According to DFT (r2SCAN), RuHoSi (Pnma, orthorhombic) has an unscreened plasma energy of the conduction electrons of 2.96 eV, a lowest bare plasma energy over all polarisations of 2.06 eV, an energy of the lowest-lying plasmon of 17.74 eV, a solar absorptance of an opaque sample of 49 %, a light transmittance τv of a 10 nm layer of 27 % and a hyperbolic bandwidth of 0.00 eV.

According to DFT (r2SCAN), Au9Pd2La3 (Immm, orthorhombic) has an unscreened plasma energy of the conduction electrons of 3.43 eV, a lowest bare plasma energy over all polarisations of 2.71 eV, an energy of the lowest-lying plasmon of 23.24 eV, a plasmonic quality factor −ε1/ε2 at 633 nm of 0.09, a solar absorptance of an opaque sample of 42 % and a light transmittance τv of a 10 nm layer of 32 %.

According to DFT (r2SCAN), V16SiC4 (C2/m, monoclinic) has an unscreened plasma energy of the conduction electrons of 2.09 eV, a lowest bare plasma energy over all polarisations of 1.89 eV, an energy of the lowest-lying plasmon of 23.04 eV, a solar absorptance of an opaque sample of 39 %, a light transmittance τv of a 10 nm layer of 16 % and a hyperbolic bandwidth of 0.00 eV.

According to DFT (r2SCAN), WRh4Pt4 (P1) has an unscreened plasma energy of the conduction electrons of 3.85 eV, a lowest bare plasma energy over all polarisations of 3.34 eV, a plasmonic quality factor −ε1/ε2 at 633 nm of 0.50, a solar absorptance of an opaque sample of 24 %, a light transmittance τv of a 10 nm layer of 10 % and a hyperbolic bandwidth of 0.00 eV.

According to DFT (r2SCAN), Pd6YCa (P4/mmm, tetragonal) has an unscreened plasma energy of the conduction electrons of 4.43 eV, an energy of the lowest-lying plasmon of 8.90 eV, a solar absorptance of an opaque sample of 49 %, a light transmittance τv of a 10 nm layer of 25 %, a hyperbolic bandwidth of 0.00 eV and an absorptive part ε2 of the interband dielectric function averaged from 800 to 2500 nm of 11.

At the DFT (r2SCAN) level, τ-boride Ni20Ti3B6 shows an unscreened plasma energy of the conduction electrons of 2.58 eV, an energy of the lowest-lying plasmon of 9.70 eV, a plasmonic quality factor −ε1/ε2 at 633 nm of 0.11, a solar absorptance of an opaque sample of 40 %, a light transmittance τv of a 10 nm layer of 18 % and an absorptive part ε2 of the interband dielectric function averaged from 800 to 2500 nm of 44.

According to DFT (r2SCAN), Au6AgZr (C2/m, monoclinic) has an unscreened plasma energy of the conduction electrons of 4.52 eV, a lowest bare plasma energy over all polarisations of 4.17 eV, a solar absorptance of an opaque sample of 41 %, a light transmittance τv of a 10 nm layer of 22 %, a hyperbolic bandwidth of 0.00 eV and an absorptive part ε2 of the interband dielectric function averaged from 800 to 2500 nm of 36.

According to DFT (r2SCAN), InHf2B2 (Cmmm, orthorhombic) has an unscreened plasma energy of the conduction electrons of 4.41 eV, a lowest bare plasma energy over all polarisations of 4.18 eV, an energy of the lowest-lying plasmon of 18.19 eV, a solar absorptance of an opaque sample of 48 %, a light transmittance τv of a 10 nm layer of 20 % and a hyperbolic bandwidth of 0.00 eV.

At the DFT (r2SCAN) level, Ga2In5Ag (Cmcm, orthorhombic) shows an unscreened plasma energy of the conduction electrons of 7.06 eV, a lowest bare plasma energy over all polarisations of 6.12 eV, an energy of the lowest-lying plasmon of 11.19 eV, a plasmonic quality factor −ε1/ε2 at 633 nm of 1.9, a solar absorptance of an opaque sample of 13 % and a light transmittance τv of a 10 nm layer of 14 %.

At the r2SCAN+rVV10 level, Bi2SnTe (P4/nmm, tetragonal) shows an unscreened plasma energy of the conduction electrons of 3.62 eV, a lowest bare plasma energy over all polarisations of 0.31 eV, an energy of the lowest-lying plasmon of 14.43 eV, a plasmonic quality factor −ε1/ε2 at 633 nm of 1.1, a solar absorptance of an opaque sample of 21 % and a light transmittance τv of a 10 nm layer of 16 %.

At the DFT (r2SCAN) level, Al2CuFe (P4/mmm, tetragonal) shows an unscreened plasma energy of the conduction electrons of 4.28 eV, a lowest bare plasma energy over all polarisations of 4.15 eV, an energy of the lowest-lying plasmon of 18.06 eV, a plasmonic quality factor −ε1/ε2 at 633 nm of 0.23, a solar absorptance of an opaque sample of 43 % and a light transmittance τv of a 10 nm layer of 29 %.

According to DFT (r2SCAN), Al3Ir2Y2 (C2/m, monoclinic) has an unscreened plasma energy of the conduction electrons of 3.91 eV, a lowest bare plasma energy over all polarisations of 3.20 eV, an energy of the lowest-lying plasmon of 16.23 eV, a plasmonic quality factor −ε1/ε2 at 633 nm of 0.10, a solar absorptance of an opaque sample of 46 % and a light transmittance τv of a 10 nm layer of 35 %.

At the DFT (r2SCAN) level, Zn9Mg2La3 (Immm, orthorhombic) shows an unscreened plasma energy of the conduction electrons of 2.88 eV, a lowest bare plasma energy over all polarisations of 2.42 eV, an energy of the lowest-lying plasmon of 12.39 eV, a plasmonic quality factor −ε1/ε2 at 633 nm of 0.33, a solar absorptance of an opaque sample of 35 % and a light transmittance τv of a 10 nm layer of 20 %.

At the r2SCAN+rVV10 level, Ag3SiTe4 (I-42m) shows an unscreened plasma energy of the conduction electrons of 2.52 eV, a lowest bare plasma energy over all polarisations of 2.43 eV, an energy of the lowest-lying plasmon of 13.62 eV, a solar absorptance of an opaque sample of 70 %, a light transmittance τv of a 10 nm layer of 63 % and a hyperbolic bandwidth of 0.00 eV.

At the DFT (r2SCAN) level, Sc8Si3AsTe4 (R-3m, rhombohedral) shows an unscreened plasma energy of the conduction electrons of 2.75 eV, a lowest bare plasma energy over all polarisations of 2.43 eV, an energy of the lowest-lying plasmon of 0.62 eV, a width of the transparent region above the plasmon frequency of 0.00 eV, a solar absorptance of an opaque sample of 58 % and a light transmittance τv of a 10 nm layer of 37 %.

According to DFT (r2SCAN), Ag3Sr2 (Immm, orthorhombic) has an unscreened plasma energy of the conduction electrons of 4.35 eV, a lowest bare plasma energy over all polarisations of 3.46 eV, an energy of the lowest-lying plasmon of 4.19 eV, a width of the transparent region above the plasmon frequency of 0.00 eV, a plasmonic quality factor −ε1/ε2 at 633 nm of 1.2 and a solar absorptance of an opaque sample of 30 %.